With MACE-MPA-0 (machine-learned potential), we obtain for a neutral vacancy on the O sublattice (V_O) in tetragonal ZrSiO4 (zirconium silicate) in I41/amd (36 atoms per supercell, pure elements as reference) an E_f of 5.30 eV. Calculations on a neutral native N interstitial (N_i) in willemite-II silicon nitride in I-43d (N-rich environment, 28 atoms per supercell) with PBEsol yield an E_f of 4.66 eV. With PET-OMat-S (machine-learned potential), we obtain for a neutral Ti vacancy in TiNbAlC in P-3m1 (32-atom cell, from the pure elements) an E_f of 5.08 eV. Calculations on a neutral vacancy on the O sublattice (V_O) (site 1 of 3) in orthorhombic Sn3GeO8 in Cmmm (24 atoms per supercell, pure elements as reference) with PBE yield an E_f of 3.77 eV. Calculations on a neutral vacancy on the Nb sublattice (V_Nb) in monoclinic TaNbO5 in Pm (28 atoms per supercell, pure elements as reference) with PBE yield an E_f of 15.02 eV. With PBE, we obtain for a neutral vacancy on the Zr sublattice (V_Zr) (site 2 of 2) in rhombohedral Zr3TaC4 in R-3m (32 atoms per supercell, pure elements as reference) an E_f of 8.70 eV. With SevenNet-0 (machine-learned potential), we obtain for a neutral vacancy on the S sublattice (v_S) (next to 3 V) in orthorhombic WVS4 in Amm2 (in-plane strain: -3% biaxial, plane: (10-10), cell size: 24 atoms, μi = μi(pure element)) (remark: doubtful: it includes the strain energy of another functional's geometry) an E_f of 1.33 eV. With PET-MAD-S 1.6 (machine-learned potential), we obtain for a neutral vacancy on the C sublattice (V_C) in rhombohedral Si2CGe in R3m (28 atoms per supercell, pure elements as reference) an E_f of -0.62 eV. Calculations on a neutral vacancy on the Sn sublattice (V_Sn) (site 1 of 2) in hexagonal SnC (tin carbide) in P63mc (C-rich environment, 32 atoms per supercell) with LDA (remark: doubtful: it includes the strain energy of another functional's geometry) yield an E_f of 8.11 eV. Calculations on a neutral Al vacancy (next to 1 As and 3 Sb) in Al2AsSb in P3m1 (36-atom cell, from the pure elements) with SevenNet-0+D3(BJ) (machine-learned potential) yield an E_f of 1.05 eV. Calculations on a neutral vacancy on the Ge sublattice (V_Ge) (site 6 of 9) in monoclinic SnGe9 in Cm (Sn-rich environment, 30 atoms per supercell) with MACE-MPA-0 (machine-learned potential) yield an E_f of 1.72 eV. Calculations on a neutral H interstitial defect (H_i) in monoclinic SnGeO4 in P2/c (24 atoms per supercell, pure elements as reference) with r2SCAN yield an E_f of 1.90 eV.